Calculated properties

r2SCAN meta-GGA predicts that Pb_Zn in zincblende ZnS (charge 0, atom: S with 3 Zn at 2.31 Å and 1 Pb at 2.74 Å, 2.7 Å from the defect) has a net Bader charge on S in the ground state of -0.96 e and a Δq_Bader(S) relative to the pristine bulk of -0.02 e. r2SCAN meta-GGA gives the S_N-S_N complex in wurtzite AlN [P63mc, #186] (charge 0, atom: S with 4 Al at 2.14 to 2.25 Å, part of the defect) a net Bader charge on S in the ground state of -1.75 e. r2SCAN on r2SCAN+rVV10 geometries gives an S atom (bonded to 2 O, and to O of the surface) of intact adsorbed SO2 on hydroxylated monoclinic HfO2(-111), with 2.3 terminal OH and 2.3 bridging OH per nm² (coverage 0.76 per nm²) (remark: less sure, as electrons probably drifted into a level that the hole pulls down) a final-state partial charge on S from Bader analysis, including the charge of the core hole of 1.99 e and a ΔN_Bader of the adsorbate (core-hole state minus ground state, overestimates charge transfer) of 0.61. r2SCAN meta-GGA gives the N_S-Ti_Mo complex in 2H-MoS2 (2H stacking, cell parameters taken from experiment, defect charge -1) a S Bader charge averaged over 2 atoms located 4.1 Å from the center of the defect of -0.65 e and a Mo Bader charge (one atom, 4.1 Å from the defect center) of 1.27 e.